Calculated properties

Compound  Space group  System  Functional  Remark  Result
beta-silicon nitride  -  Ca_Si, q = -2, without phonon-carrier scattering, orientational average  r2SCAN + T-matrix and Boltzmann transport  this method missed its lab check on dopants that give free carriers; the defect's scattering is probably a little low; this method makes the pure crystal's conductivity far too high; a defect's relative effect may be much too large  defect density required to reduce the lattice thermal conductivity by 10% at room temperature 1.8e+18 per cm³; defect density required to reduce the lattice thermal conductivity by 50% at room temperature 2.5e+19 per cm³
Ge-H bond scission by NH₃ in GeH(GeH₃)₂-H (a Ge model cluster) in water  -  3 extra explicit H2O, [etchant] = 1 M, direct, adduct-free alternative to the lowest pathway found  ωB97M-V/SMD//B3LYP-D4  this method missed its lab check; ωB97M-V's barriers for Ge and SiGe are far above those from measured etch rates  Δ‡G at 25 °C (greatest increase from the reactants or any preceding local minimum) 177.6 kJ/mol
bare W(100)  -  one impact of a neutral 8 eV He atom, incident along the normal, on a line that passes 1.36 Å from W at the top and 1.23 Å from W 1.5 Å below the top, slab at 0 K, at the moment of the greatest force on the projectile  PBEsol on r2SCAN geometries  not checked against measurements; one trajectory, not a mean  potential energy U, with U = 0 for the slab at rest and the projectile infinitely far away 6.00 eV
a-SiO₂ slab with 4.1 surface OH per nm²  -  HfCl4 adsorbed on a full inhibitor layer of pivalic acid (bound by tBuCOOH + OH* → C5H9O2* + H2O; 2.8 per nm²), 1.45 nm² surface unit cell, gas-phase pressure of 10 Pa  transition-state theory on HSE06-D3(BJ)//r2SCAN+rVV10  not checked against measurements; one patch of a glass that a learned potential made; the slab has a lower form; with estimated vibrations  base-10 logarithm of the equilibrium fractional coverage of the intact adsorbate at 250 °C, without reactions -2.6
surface reaction SiHOC(CH₃)(CHC(CH₃)(O))_ads → acac_ads + SiH_ads on Ru(101̄1)  -  acac: acetylacetonate  r2SCAN+rVV10//rev-vdW-DF2  not checked against measurements  reaction energy relative to isolated adsorbed species, without coadsorbate interactions -1.12 eV
IGZO  No. 10  Zn_Ga-Sn_In associate, Ga and Zn ordered in rows, charge +1, spin 1/2, on the In site with 6 O at a mean 2.19 Å, about Cs symmetry, nucleus: Zn with 4 O at 1.97 Å, part of the defect, 2.52 Å from the atom with the most spin  PBEsol on HSE06 geometries  not a gapped ground state in this method; the isotropic part lacks core polarization  ⁶⁷Zn isotropic hyperfine interaction A_iso -9.52 MHz; ⁶⁷Zn anisotropic hyperfine constant b (A∥ = a + 2b) 3.51 MHz
gas-phase reaction GeCl3(OSiMe3) → GeCl3 + OSiMe3  -  -  a collision-limit estimate on PBE0-D3(BJ)  not checked against measurements  log10(k∞,max/s⁻¹) at 200 °C -25.6; log10(k∞,max/s⁻¹) at 300 °C -17.7; log10(k∞,max/s⁻¹) at 400 °C -12.1
the reaction Mo(N(CH3)2)4(g) + 2 SiH(CH3)3(g) → Mo(s) + 2 Si(CH3)3(N(CH3)2)(g) + 2 HN(CH3)2(g)  -  -  CCSD(T) with measured sublimation enthalpies  -  ΔH_298K for the reaction -3.08 eV
gaseous Al2(C8H20N3)H5 (C8H20N3 has SMILES CN(C)CC[N-]CCN(C)C)  -  from the crystal with space group P212121, 4 formula units per primitive cell  rev-vdW-DF2  -  total dipole moment 5.38 D; mean Al-N bond length 2.104 Å
reaction SiH3Cl* → SiH3* + Cl* on Si-terminated NiSi2(111) precovered with 3.3 (EtCp) per nm²  -  lateral cell area: 1.54 nm²  rev-vdW-DF2  this method missed its lab check on clean surfaces' barriers; the layer rearranges into a lower form than its reference; the layer has a lower arrangement that the search missed; the barrier may be too high, as the path starts above the reactants' lowest state; the surface itself rearranges; the search may have missed a lower arrangement of the layer  transition-state energy relative to the separately adsorbed products 1.50 eV
TiI₄* → TiI₃* + I* on C49 TiSi₂(021) (Si-terminated, a < c < b setting)  -  -  RPBE//rev-vdW-DF2  this method puts whole depositions too far uphill; the surface itself rearranges  reaction energy relative to isolated adsorbed species, without coadsorbate interactions -0.58 eV
bare NiSi(010), in the setting Pnma, whose b is the shortest axis  -  O atom (in C5MoO5; bonded to C; one of 5 alike) of reacted Mo(CO)6 (split into C5MoO5 (on Ni and Si) and CO (on Ni)), coverage 0.89 per nm²  RPBE ΔSCF on r2SCAN+rVV10 geometries  its lab check passed, but had no case like this; the thin slab distorts; the surface is metastable, as it has a lower form; other products may be lower; a charge-transfer final state, so the main line may lie higher  Fermi-referenced O 1s XPS binding energy calibrated to a single measured peak 532.71 eV
iridium  No. 225  unsupported 3.11-nm-thick nanosheet with (111) faces, made, 14 atomic layers thick, top surface covered by an ordered hydrogen overlayer at 7.8 atoms nm⁻², T = 300 K, current ∥ [12̄1]  r²SCAN  not checked against measurements  ballistic Landauer conductance per unit width at μ − EF = -0.2 eV 59.9 G₀/nm; ballistic Landauer conductance per unit width at μ − EF = -0.1 eV 59.9 G₀/nm; ballistic Landauer conductance per unit width at μ − EF = +0.1 eV 60.4 G₀/nm; ballistic Landauer conductance per unit width at μ − EF = +0.2 eV 60.3 G₀/nm
dissociation of gaseous AlF₂Cl⁺ into AlF₂ and Cl⁺  -  -  ωB97M-V//ωB97X-D3(BJ)  not checked against measurements  energy of dissociation at 0 K 5.83 eV
2,2,6,6-tetramethyl-3,5-heptanedione (enol) adsorbed on amorphous HfO2 with 6.7 OH per nm²  -  adsorbed without dissociation, 0.42/nm²  r2SCAN+rVV10  one small patch, and a learned potential made the glass  shortest bond from adsorbate O to surface Hf 2.19 Å; r_min(H···O), hydrogen bond O–H···O with adsorbate as H donor 1.42 Å; largest adsorption-induced change in O-H bond length 0.035 Å; largest Δd(C-C) on adsorption 0.012 Å
O-site F dopant in amorphous InGaZnO (In/Ga/Zn = 2/1/2)  -  in place of an O atom that was bonded to two Zn (1.93, 1.93 Å) and two In (2.16, 2.22 Å)  HISS  a learned potential made the glass; not checked against measurements; one site in one model; includes a lasting rearrangement of the glass  transition level ε(+/-) measured down from the CBM -0.68 eV
silicon  -  Cᵢ-Sn_Si associate, ground-state structure at each charge state q  r²SCAN  -  lowest principal value of the force dipole tensor at defect charge q = -1, Fermi level at the top of the valence band (positive when it dilates the crystal) 1.2 eV; intermediate principal value of the elastic dipole tensor (positive = expansive) for charge state -1, Fermi level at the VBM 9.4 eV; maximum principal elastic dipole, charge -1, EF − E_VBM = 0 (positive for expansion) 22.2 eV
amorphous multicomponent oxide with In, Ga and Zn cations in a mole ratio of 5:1:6  -  In atom (bonded to 6 O at 2.09 to 2.44 Å), quenched, defect-free, sample ID 3  r²SCAN  such values missed their lab check, which had only other elements; a learned potential made the glass; the sign means little, as η is near 1  C_Q(¹¹⁵In) 267 MHz; quadrupolar asymmetry 0.96
dissociation of adsorbed HCHO into adsorbed CH₂ and an adsorbed O atom on Si-terminated PtSi(011) (axes b < a < c)  -  -  optB88-vdW//rev-vdW-DF2  not checked against measurements; the surface itself rearranges  reaction energy relative to isolated adsorbed species, without coadsorbate interactions 0.14 eV
reaction Mo(CO)(N₂)(g) → Mo(N₂)(g) + CO(g)  -  -  CCSD(T)//ωB97X-D3(BJ)  not checked against measurements; a ground state's spin is unsure; a ligand is only loosely held, with no true bond  dissociation energy at 0 K 1.01 eV
hydroxylated ZrO₂(1̄11) in the monoclinic phase, with 4.5 bridging OH/nm²  -  reaction O-H* + HfCl4 → O-HfCl3* + HCl at a full inhibitor layer of bis(dimethylamino)dimethylsilane (bound by SiMe2(NMe2)2 + H* → SiC4H12N* + C2H7N; 2.3 per nm²), slab cell with a surface area of 1.33 nm²  ωB97M-V//r2SCAN+rVV10  not checked against measurements; other bonds change too; the reference layer relaxed to a lower form  ΔEr for non-interacting reactants going to non-interacting products 1.84 eV
amorphous In-Zn-O with In:Zn = 1:5  -  O atom (of those within 4 Å) whose 1s level changes most at an O vacancy holding one H (charge -1; with two electrons trapped on metals)  LAK ΔSCF on r2SCAN geometries  not checked against measurements; a learned potential made the glass; without the cell's charged background, about 0.2 eV higher per unit of positive charge; most sites may ionize in a larger cell; most sites are probably less stable than at charge +1  O 1s BE shift vs. the defect-free film's O mean (average of 5 sites) -0.44 eV; minimum ΔEB(O 1s) over 5 sites, referenced to the mean for O in the defect-free film -0.84 eV; O 1s core-level binding energy shift relative to the O average in the defect-free film (maximum over 5 sites) -0.13 eV
amorphous Ga-Zn-O with Ga:Zn = 5:1  -  Ga atom (with a share of the trapped electrons; neighbours O at 1.81, 1.84, 1.85 and 1.85 Å; nearest metal Ga at 2.80 Å; 2.34 Å from the defect) at an O vacancy (charge 0; the missing O was bonded to 2 Ga and 2 Zn; nearest metals Zn at 1.6 Å, Ga at 1.6 Å, Zn at 2.2 Å, Ga at 2.3 Å and Ga at 3.2 Å)  LAK ΔSCF on r2SCAN geometries  not checked against measurements; a learned potential made the glass  XPS chemical shift ΔEb of the Ga 2p level relative to its mean in the defect-free film 0.30 eV
amorphous multicomponent oxide with In, Ga and Zn cations in a mole ratio of 4:1:1  -  O atom (bonded to 3 In at 2.05 to 2.11 Å), quenched, defect-free, sample ID 3  r2SCAN with semicore states  such values missed their lab check; a learned potential made the glass  ¹⁷O C_Q 4.67 MHz